Simulation summary

1. amorphous InGaZnO<sub>4</sub> quenched at 270 K/ps, O atom (bonded to 2 In and 1 Zn; 2.77 Å from the defect) at an O vacancy holding one H (charge +1; as H on metal; the missing O was bonded to 2 In and 1 Ga; nearest metals Ga at 1.9 Å, In at 2.3 Å, In at 2.6 Å, Zn at 2.8 Å and In at 3.1 Å): HSE06 on r2SCAN geometries (remark: such values missed their lab check; a learned potential made the glass) ¹⁷O C_Q 5.87 MHz